Simulation summary

Within r2SCAN, N on Si's site next to interstitial O in diamond cubic Si [Fd-3m] (charge -1, C1 symmetry, local vibrational mode: the highest of 4, an asymmetric Si-O-Si stretch) is found to have a fractional contribution of the defect's oxygen atom to the kinetic energy of the mode of 0.80, a fraction of the mode's kinetic energy on a Si atom 1.62 Å from the defect's O atom of 0.12, a fraction of the mode's kinetic energy on a Si atom 1.64 Å from the defect's O atom of 0.08 and an angular deviation from ⟨111⟩ of the motion of the oxygen atom in the defect of 4 °. Within r2SCAN, C on Si's site next to Hf on Si's site in β-Si3N4 [P63/m] (charge -3, C1 symmetry, local vibrational mode: the highest of 2 found about its light atoms, mainly a stretch of N-C) (remark: the defect has a further local mode, which wasn't calculated) is found to have a fractional contribution of the defect's carbon atom to the kinetic energy of the mode of 0.60, a fraction of the mode's kinetic energy on one N atom 1.38 Å from the defect C atom of 0.31, a fraction of the mode's kinetic energy on one N atom 1.43 Å from the defect C atom of 0.04 and an angle of the mode eigenvector to the crystallographic c axis at the defect's carbon atom of 55 °. The carbon–germanium complex (CSi–GeSi) in 4H-SiC (4H polytype, charge 0, Cs symmetry, local vibrational mode: the 3rd highest of 4, in a phonon gap) was studied in r2SCAN, where its mode KE fraction on C at 1.68 Å from the defect C (maximum over 2 such atoms) equals 0.34, its fractional contribution to the mode kinetic energy from one C neighbor 1.69 Å from the defect's C equals 0.23, its fractional contribution of the defect's carbon atom to the kinetic energy of the mode equals 0.13, its fraction of the mode's kinetic energy on a C atom 1.68 Å from the defect C (smaller fraction of 2 such atoms) equals 0.02 and its fractional contribution to the mode kinetic energy from one C neighbor 1.66 Å from the defect's C equals 0.02.